Calculated properties

Task: estimate the r2SCAN result for TiSn3S4Se4 (space group C2/m) (biaxially strained by +1% in the (010) plane).
Answer: volume 24.9 Å³/atom

Task: estimate the GFN1-xTB (tight binding) result for In3AlN4 (space group R3m) (biaxially strained by -1% in the (10-10) plane).
Answer: volume 15.9 Å³/atom

Q: What does PBE+D3(BJ) give for AuScCl4 (space group C2/m)?
A: The volume is 26.1 Å³/atom.

Q: What does optB88-vdW give for LiIn (space group Fd-3m)?
A: The density of states within about 0.2 eV of the Fermi level is 0.242 states/eV per atom and the mean Fermi velocity is 6.359 10⁵ m/s.

Task: estimate the PBE result for cubic perovskite yttrium orthoaluminate.
Answer: shear modulus (Hill average) 136.8 GPa, Young's modulus (Hill average) 334.1 GPa, elastic constant C11 365.3 GPa, elastic constant C12 116.9 GPa and elastic constant C44 145.9 GPa

Task: estimate the LDA result for Ba2BiTaO6 (space group P4/mmm) (under 4 GPa).
Answer: lattice constant a 4.206 Å, lattice constant c 8.436 Å, density 8.464 g/cm³, mean distance to the nearest neighbour 2.219 Å, shortest distance from O to its first shell of neighbours 1.911 Å and longest distance from O to its first shell of neighbours 2.103 Å

Task: estimate the WC result for GeSi7 (space group Amm2).
Answer: calculated smallest direct gap 0.758 eV

Q: What does PBE give for L12 PdAu3 (space group Pm-3m)?
A: The density of states within about 0.2 eV of the Fermi level is 0.330 states/eV per atom, the mean Fermi velocity is 8.172 10⁵ m/s, the shear modulus (Hill average) is 21.44 GPa, the Young's modulus (Hill average) is 61.36 GPa, the elastic constant C11 is 163.4 GPa and the elastic constant C12 is 140.2 GPa.